r²SCAN gives Mg2Ni10As3P [C2, No. 5] a mean distance from P to its 7 nearest neighbours of 2.247 Å and a mean distance from As to its 7 nearest neighbours of 2.340 Å. MS0 predicts that the (10-10) surface of TeO3 [R-3c] (7.2 Å film) (remark: doubtful: it includes the strain energy of another functional's geometry) has a surface energy of 1.39 J/m². r²SCAN predicts that Sr5InGa5 [P-6m2, No. 187] has a density of states within about 0.4 eV of the Fermi level of 0.516 states/eV per atom. HSE12s gives the Mn2Sn3O8(100) surface [C2/m, No. 12] (t_film = 10.0 Å) (remark: doubtful: this k-mesh is coarse for a metal) an electron affinity of 3.24 eV. HSEsol gives the (001) surface of Nb4Au [C2/m] (21.7 Å film) a computed band gap of 0.00 eV. sX-LDA predicts that Rb2HOCl [P2_1/m, No. 11] has an electron effective mass of 0.43 electron masses. GGA-PBEsol gives the KFeAgF6(100) surface [C2, No. 5] (t_film = 11.8 Å) (remark: doubtful: the cells may be in different spin or electronic states, so their differences needn't come from the stated change) an electron affinity of 6.63 eV. GGA-PBEsol predicts that Nb3Cr [Fm-3m, No. 225] has a density of states within about 0.4 eV of the Fermi level of 1.278 states/eV per atom.